{"compound": "TaNb7", "space_group": "P4/mmm", "method": "vdW-DF-cx", "N(E) within ~0.2 eV of EF [states/eV per atom]": 1.540}
{"compound": "MgHf2Ir", "space_group": "Fm-3m", "method": "r2SCAN+SOC", "N(E) within ~0.2 eV of EF [states/eV per atom]": 0.812, "Fermi-surface average of vF [10⁵ m/s]": 2.543}
{"compound": "WTiMoS6", "space_group": "P3m1", "method": "PBEsol", "N(E) within ~0.2 eV of EF [states/eV per atom]": 0.176}
{"compound": "CaMgLaGa", "space_group": "F-43m", "method": "OFR2", "N(E) within ~0.2 eV of EF [states/eV per atom]": 0.525, "Fermi-surface average of vF [10⁵ m/s]": 3.805}
{"compound": "InGeSb2", "space_group": "R-3m", "system": "keeping the InSnSb2 lattice", "method": "r2SCAN", "N(E) within ~0.2 eV of EF [states/eV per atom]": 0.584, "Fermi-surface average of vF [10⁵ m/s]": 9.119}
{"compound": "Pd2Cu2InSn", "space_group": "I4mm", "system": "under biaxial strain of +0.8% in the (110) plane", "method": "r2SCAN", "N(E) within ~0.2 eV of EF [states/eV per atom]": 0.375, "E_strain [meV atom⁻¹]": 1.284, "⟨σ∥⟩ (tension positive) [GPa]": 1.552}
{"compound": "Ti7AlN2", "space_group": "Fm-3m", "method": "r2SCAN+SOC", "N(E) within ~0.2 eV of EF [states/eV per atom]": 0.998}
{"compound": "TiIr2In", "space_group": "I4/mmm", "method": "BLYP", "N(E) within ~0.2 eV of EF [states/eV per atom]": 0.319, "Fermi-surface average of vF [10⁵ m/s]": 6.326}